{"compound": "NaLiNb2O6", "space_group": "R3", "system": "Na_Li^0, cell size N_atoms = 40", "method": "r2SCAN meta-GGA", "calculated largest energy gap near the Fermi level [eV]": 3.658, "calculated HOMO-LUMO energy gap ΔEHL [eV]": 3.658}
{"compound": "(100) PbFBr surface", "space_group": "P4/nmm", "system": "t_film = 10.4 Å", "method": "HSE06@PBE", "electron affinity χ [eV]": 3.00}
{"compound": "(100) Fe4Co surface", "space_group": "C2/m", "system": "t_film = 6.9 Å", "method": "r2SCAN meta-GGA", "remark": "doubtful", "density of states N(E) averaged over approximately EF ± 0.2 eV [states/eV per atom]": 1.822}
{"compound": "TiMoAl6", "space_group": "C2/m", "system": "neutral Al vacancy (next to 8 Al, 2 Mo and 2 Ti), 24-atom cell", "method": "DFT (PBE)", "density of states N(E) averaged over approximately EF ± 0.4 eV [states/eV per atom]": 0.398}
{"compound": "GaScO3", "space_group": "R-3", "method": "MACE-MPA-0+D3(BJ) (machine-learned potential)", "atomic volume [Å3/atom]": 10.8}
{"compound": "(11-20) Al5PAs4 surface", "space_group": "R3m", "system": "t_film = 8.0 Å", "method": "HSEsol", "calculated band gap [eV]": 1.84}
{"compound": "(110) FePt2Ni surface", "space_group": "Pmmm", "system": "t_film = 8.6 Å", "method": "DFT (PBE)", "density of states N(E) averaged over approximately EF ± 0.2 eV [states/eV per atom]": 1.060, "spin polarisation of the electronic states near the Fermi level [%]": -52.52, "maximum spin magnetic moment on a single atom [Bohr magnetons]": 3.158}
{"compound": "β-quartz GeO2", "space_group": "P6222", "method": "MS2", "calculated band gap [eV]": 3.63, "observed": "GeO2 (rutile, P42/mnm): band gap 4.68 eV"}
{"compound": "(010) Sc2In3AlN6 surface", "space_group": "C2/m", "system": "t_film = 14.4 Å", "method": "r2SCAN meta-GGA", "calculated band gap [eV]": 0.63}
{"compound": "(010) cotunnite-type barium dihydride surface", "system": "t_film = 6.2 Å", "method": "PBE0", "valence band maximum below the vacuum level [eV]": 4.51}
{"compound": "(110) Nb2RhGa surface", "space_group": "Pmmm", "system": "t_film = 4.6 Å", "method": "DFT (PBEsol)", "calculated band gap [eV]": 0.00}
{"compound": "(010) monoclinic hafnium dioxide surface", "system": "t_film = 7.8 Å", "method": "DFT (PBE)", "electron affinity χ [eV]": 1.30, "observed": "HfO2 (phase not stated): electron affinity 2.7 eV"}
{"compound": "(11-20) PbSnS2 surface", "space_group": "R-3m", "system": "t_film = 8.4 Å", "method": "DFT (PBE)", "valence band maximum below the vacuum level [eV]": 4.53}
{"compound": "K3Zn2HgSb3", "space_group": "R32", "method": "PET-OMat-S (machine-learned potential)", "atomic volume [Å3/atom]": 34.1}
{"compound": "GeSiO4", "space_group": "P21", "system": "V_O^0 (site 4 of 4), 24-atom simulation cell, with respect to the elemental phases", "method": "DFT-LDA", "formation enthalpy [eV]": 4.18}
{"compound": "Hg4ZnCdTe6", "space_group": "C2", "method": "DFT (PBEsol)", "ρ_calc [g/cm³]": 8.236, "mean nearest-neighbor separation [Å]": 2.709, "cell length a [Å]": 21.32, "length of lattice vector b [Å]": 4.560, "lattice constant c [Å]": 7.641, "lattice parameter β (conventional cell) [°]": 108.7}